First-principles data

With PBEsol, we obtain for tetragonal Rb$_{4}$HfTe$_{4}$ in I$\bar{4}$2m a volume of 57.3 Å³/atom. Calculations on cubic ScPtCuGa in F$\bar{4}$3m with r2SCAN yield a volume of 15.4 Å³/atom. Calculations on Be5Fe in F-43m (-1.5% uniaxial strain along [001]) with r2SCAN yield a volume of 8.4 Å³/atom. With MACE-MPA-0 (machine-learned potential), we obtain for TlPtPO6 in P312 a volume of 11.7 Å³/atom. With PBEsol, we obtain for trigonal Rh$_{5}$Cu in P$\bar{3}$m1 a volume of 13.2 Å³/atom. With PBEsol, we obtain for tetragonal K$_{5}$AgO$_{2}$Te in P4/mmm a volume of 29.3 Å³/atom. Calculations on tetragonal Y$_{2}$ZrIr$_{3}$ in P4/mmm (+1% isotropic strain within the (001) plane) with PET-MAD-S 1.6 (machine-learned potential) yield a volume of 19.5 Å³/atom. Calculations on trigonal In$_{4}$Bi in P$\bar{3}$m1 with TM yield a volume of 26.4 Å³/atom.